DFT results

At the LDA level, Ca2HgGe (I4/mmm) shows a maximum zone-centre vibrational frequency of the computational cell of 223.8 cm⁻¹.

According to HSE06, SrAl2SnO6 (R3) has a maximum zone-centre vibrational frequency of the computational cell of 756.1 cm⁻¹.

According to LDA+U, MnZnS2 (P-4m2) (on the lattice of MnZnSe2) has a maximum zone-centre vibrational frequency of the computational cell of 302.7 cm⁻¹ and a highest spin magnetic moment among all atomic sites of 4.349 Bohr magnetons.

At the r²SCAN+rVV10 level, MoF3 (C2/m) shows a maximum zone-centre vibrational frequency of the computational cell of 691.7 cm⁻¹.

According to PET-MAD-S 1.6 (machine-learned potential), Ge2Sn3Si2C (Amm2) has a maximum zone-centre vibrational frequency of the computational cell of 520.3 cm⁻¹.

At the BEEF-vdW level, SnO (Pca21) shows a maximum zone-centre vibrational frequency of the computational cell of 480.8 cm⁻¹.

According to HSE06, AlGa2B6 (R-3m) (remark: doubtful) has a maximum zone-centre vibrational frequency of the computational cell of 954.6 cm⁻¹.

According to PET-OMAD-S (machine-learned potential), ordered Al0.5Ga1.5PN (I4/mmm) has a maximum zone-centre vibrational frequency of the computational cell of 455.6 cm⁻¹.

According to MACE-MPA-0 (machine-learned potential), MnIr3 (P4/mmm) (remark: not the ground state) has a maximum zone-centre vibrational frequency of the computational cell of 229.3 cm⁻¹.

At the r²SCAN level, Sc2S3 (P21/m) shows a maximum zone-centre vibrational frequency of the computational cell of 385.8 cm⁻¹.

According to r²SCAN, BeSiN2 (I-42d) has a maximum zone-centre vibrational frequency of the computational cell of 992.5 cm⁻¹.

According to SevenNet-0+D3(BJ) (machine-learned potential), As4Se3SCl4 (Cm) has a maximum zone-centre vibrational frequency of the computational cell of 289.0 cm⁻¹ and an enthalpy of mixing ΔH_mix from the P21/m end members AsSCl and AsSeCl of 1.683 meV per atom.

According to HSE06, Ba2HgS2Br2 (C2/m) has a maximum zone-centre vibrational frequency of the computational cell of 371.3 cm⁻¹.

At the PBEsol level, Ca8Zn3Ag (P422) (remark: doubtful: the k-mesh, or the interpolation on it, may be too coarse) shows a maximum zone-centre vibrational frequency of the computational cell of 177.2 cm⁻¹.

At the HSE06 level, K2GaCoO4 (Pm) shows a maximum zone-centre vibrational frequency of the computational cell of 690.0 cm⁻¹ and a highest spin magnetic moment among all atomic sites of 1.802 Bohr magnetons.

According to r²SCAN, cubic InN has a maximum zone-centre vibrational frequency of the computational cell of 573.9 cm⁻¹.

According to HSE06, ordered FeSi0.75Ge0.25 (Im-3m) has a maximum zone-centre vibrational frequency of the computational cell of 394.6 cm⁻¹ and an enthalpy of mixing ΔH_mix from the Pm-3m end members FeSi and FeGe of 33.13 meV per atom.

According to r²SCAN, Sc2InAl2GaN6 (Pm) has a maximum zone-centre vibrational frequency of the computational cell of 714.9 cm⁻¹ and an enthalpy of mixing ΔH_mix from the Pm end members Sc2InGa3N6 and Sc2InAl3N6 of 10.47 meV per atom.

According to r²SCAN, WMn2Ga (P4/mmm) (remark: doubtful) has a maximum zone-centre vibrational frequency of the computational cell of 245.1 cm⁻¹.

At the r²SCAN level, Ba2SnO4 (P21/m) shows a maximum zone-centre vibrational frequency of the computational cell of 673.2 cm⁻¹.

According to HSE06, MnZn3Te4 (P-42m) (+0.8% biaxial strain in the (110) plane) has a maximum zone-centre vibrational frequency of the computational cell of 207.3 cm⁻¹, a highest spin magnetic moment among all atomic sites of 4.611 Bohr magnetons, a ΔE vs. the undeformed cell of 0.997 meV per atom and a mean in-plane stress σ∥ (positive = tensile) of 0.663 GPa.

According to r²SCAN, Sr2OsH6 (Fm-3m) has a maximum zone-centre vibrational frequency of the computational cell of 1910 cm⁻¹.

At the HSE06+D3 level, TiSHBr (R3m) shows a maximum zone-centre vibrational frequency of the computational cell of 1281 cm⁻¹.

At the PET-OMAD-S (machine-learned potential) level, TaPd2Al (Cmmm) shows a maximum zone-centre vibrational frequency of the computational cell of 328.9 cm⁻¹.